K3Cu3As2 (space group R-3m, No. 166) was studied in AFQMC on cohesion (with the RPA's size correction), where its cohesive energy by AFQMC equals 2.781 eV per atom and its share of the cohesive energy that comes from correlation equals 59 %.